First-principles data

Q: What does HSE03 give for Mn2Fe4CoNiPd4 in Pmm2 (remark: doubtful: it includes the strain energy of another functional's geometry)?
A: The enthalpy of mixing ΔH_mix from the Pmm2 end members Mn2Fe4CoNi5 and Mn2Fe4CoPd5 is -9.072 meV/atom.